Calculated properties

HISS run on single H₂O (molecular or dissociated into 2 OH) in a-GaZnO (Ga:Zn = 2:1) (remark: a learned potential made the glass; not checked against measurements, and a related check on crystals missed) finished: σ over void-adjacent sites of E(2 OH) − E(molecule) = 0.44 eV